1. beta-Ga2O3 [#12], sulfur atom occupying an oxygen lattice site (SO), three-coordinated O site next to two octahedral Ga, defect charge +2, S relaxed away from the ideal site: DFT (r2SCAN) interatomic distance from S to its 3rd nearest Ga among the neighbours of S and of its original site 2.69 Å, stretching constant k(S–Ga) for the 3rd nearest Ga among atoms neighboring S or its starting site 1.5 eV/Å²